DFT results

the pyrite-type IrTe2(001) surface (film 6.5 angstroms in thickness) was studied in PBE, where its surface energy equals 0.48 J/m2.
the TaNbN(100) surface (P4/nmm) (film 6.2 angstroms in thickness) was studied in MACE-MPA-0 (machine-learned potential), where its surface energy equals 2.03 J/m2.
The (11-20) surface of ZnHgSSe (P3m1) (4.1 Å film) was studied in PBE, where its surface energy equals 0.15 J/m2.
the RbBiO2(001) surface (C2/c) (film 5.0 angstroms in thickness) was studied in r2SCAN+D3(BJ), where its surface energy equals 0.40 J/m2.
the NiAs2(111) surface (Fm-3m) (film 16.7 angstroms in thickness) was studied in MACE-MPA-0 (machine-learned potential), where its surface energy equals 0.34 J/m2.
the Si2C(001) surface (Fd-3m) (film 10.1 angstroms in thickness) was studied in PBEsol, where its surface energy equals 0.98 J/m2.
the HfMg(11-20) surface (P-6m2) (film 4.6 angstroms in thickness) was studied in PBE, where its surface energy equals 1.29 J/m2.
Within MEAM (force field), the Co2Cu(100) surface (I4/mmm) (film 3.8 angstroms in thickness) is found to have a surface energy of 1.87 J/m2.
Within PBE, the (100) surface of Cd2ZnTe3 (Imm2) (6.7 Å film) (remark: doubtful: it includes the strain energy of another functional's geometry) is found to have a surface energy of 0.30 J/m2.
the MgSiN2(11-20) surface (R-3m) (film 8.5 angstroms in thickness) was studied in PBE (remark: doubtful: it includes the strain energy of another functional's geometry), where its surface energy equals 1.96 J/m2.
the TiNbSiGe(010) surface (Cm) (film 9.1 angstroms in thickness) was studied in revPBE (remark: doubtful: it includes the strain energy of another functional's geometry), where its surface energy equals 1.53 J/m2.
The (110) surface of ZrNbCN (P4/mmm) (4.6 Å film) was studied in rSCAN (remark: doubtful: it includes the strain energy of another functional's geometry), where its surface energy equals 1.42 J/m2.
the CuTe2Br(010) surface (P2_1/c) (film 4.8 angstroms in thickness) was studied in BLYP+D3(BJ) (remark: doubtful: it includes the strain energy of another functional's geometry), where its surface energy equals 0.57 J/m2.
The (10-10) surface of hcp La (P63/mmc) (15.9 Å film) was studied in PBEsol (remark: doubtful: the k-mesh, or the interpolation on it, may be too coarse), where its surface energy equals 0.86 J/m2.
the hcp Y(11-20) surface (film 10.8 angstroms in thickness) was studied in PBE (remark: doubtful: it includes the strain energy of another functional's geometry), where its surface energy equals 1.00 J/m2.
the CdZnS2(11-20) surface (R3m) (film 8.0 angstroms in thickness) was studied in PBE, where its surface energy equals 0.32 J/m2.
Within PBE, the MgZnO2(10-10) surface (R-3m) (film 3.5 angstroms in thickness) is found to have a surface energy of 1.40 J/m2.
Within PBEsol, the Na2PS3(110) surface (C2/m) (film 5.6 angstroms in thickness) is found to have a surface energy of 0.18 J/m2.
Within PET-OMat-S (machine-learned potential), the TaNbC2(11-20) surface (P-6m2) (film 3.7 angstroms in thickness) is found to have a surface energy of 1.89 J/m2.
Within LDA, the NaCrSe2(11-20) surface (R-3m) (film 7.3 angstroms in thickness) is found to have a surface energy of 0.83 J/m2.
Within r²SCAN, the CdPdO2(110) surface (Pmna) (film 7.0 angstroms in thickness) (remark: doubtful: it includes the strain energy of another functional's geometry) is found to have a surface energy of 1.11 J/m2.
the Al5InP6(010) surface (Cm) (film 11.7 angstroms in thickness) was studied in PBEsol, where its surface energy equals 0.99 J/m2.
Within PBEsol, the Ti3AlN4(11-20) surface (P3m1) (film 8.0 angstroms in thickness) is found to have a surface energy of 1.74 J/m2.
Within SevenNet-0 (machine-learned potential), the Fe2CoPd(110) surface (P4/mmm) (film 5.8 angstroms in thickness) is found to have a surface energy of 1.65 J/m2.